Computed values

When PtPdCoNi (Imma) is calculated with EAM (force field), the atomic volume is 12.9 Å3/atom.
When GePb2Te3 (P-3m1) (at 6 GPa) is calculated with PBEsol, the atomic volume is 27.8 Å3/atom.
We ran r2SCAN on orthorhombic AgCu₂Al (Ama2, No. 40) (lattice fixed to that of AgCu₂Sn) and found that its near-Fermi-level density of states (DOS, window half-width ≈ 0.2 eV) is 0.346 states/eV per atom.
When monoclinic ScAlGe (P2₁/m, No. 11) is calculated with PET-MAD-S 1.6 (machine-learned potential), the atomic volume is 17.9 Å3/atom.
We ran PET-OMat-S (machine-learned potential) on tetragonal RbLiCdS₂ (I-4m2, No. 119) and found that its atomic volume is 25.1 Å3/atom.
When tetragonal CsSrH₂F (P4/mmm, No. 123) (at a pressure of 0.5 GPa) is calculated with r2SCAN+D3(BJ)-ATM (remark: without LO-TO splitting), the top zone-centre optical mode is 1111 cm⁻¹.
When tetragonal K₂SCl₄Br₂ (I4/m, No. 87) is calculated with r2SCAN, the effective mass of electrons is 0.55 m₀.
We ran SCAN on InTe-II (+3% shear deformation between [001] and [110]) and found that its near-Fermi-level density of states (DOS, window half-width ≈ 0.2 eV) is 0.467 states/eV per atom and its mean carrier speed at the Fermi energy is 9.890 10⁵ m/s.
When CsRbSn2O3 (R-3m) is calculated with LDA, the hole eff. mass (directional harmonic avg.) is 0.218 m₀, the G_VRH is 23.18 GPa, the E_Hill is 55.28 GPa, the elastic stiffness constant C11 is 89.01 GPa and the elastic stiffness constant C12 is 26.13 GPa.
We ran HSE06 on rhombohedral In₂Ga₃As₄Sb (R3m, No. 160) (-2% isotropic strain within the (0001) plane) and found that its strain energy per atom is 8.786 meV/atom and its average in-plane stress (σxx + σyy)/2 (tensile > 0) is -2.754 GPa.
When orthorhombic BaCu₃O₄ (Cmmm, No. 65) (uniaxial ε_[001] = +4.5%, ε⊥ = 0) is calculated with r2SCAN, the lowest zone-centre optic mode frequency (negative when imaginary) is 94.42 cm⁻¹.
We ran r2SCAN+D3(BJ)-ATM+SOC on BaCuBSe3 (C2/m) and found that its effective mass of electrons is 0.49 m₀.
We ran HSE06 on tetragonal Ca₄Cd₄SiGe₃ (I4mm, No. 107) and found that its atomic volume is 23.9 Å3/atom.
We ran r2SCAN+rVV10 on hexagonal MgNi₂Ga (P6₃/mmc, No. 194) and found that its near-Fermi-level density of states (DOS, window half-width ≈ 0.2 eV) is 0.519 states/eV per atom.
When KCd2GaSe4 (I-4) is calculated with r2SCAN, the lowest zone-centre optic mode frequency (negative when imaginary) is 30.94 cm⁻¹.
When orthorhombic Sr₆SiGeO₂ (Imm2, No. 44) (at a pressure of 2 GPa) is calculated with HISS, the atomic volume is 24.5 Å3/atom.